Calculated properties

| Formula | Case | Theory | Interatomic distance R(Mo-H) for the bond cleaved during the reaction [angstrom] | MBO of the Mo–H bond that breaks in the reaction | d(F–H) for the bond formed by the reaction [angstrom] | Mayer bond order of the F–H bond formed in the reaction |
|---|---|---|---|---|---|---|
| the reactant complex of the gas-phase abstraction MoH2Cp2 + F → MoHCp2 + HF | doublet | ωB97X-D3(BJ) | 1.66 | 0.84 | 2.25 | 0.00 |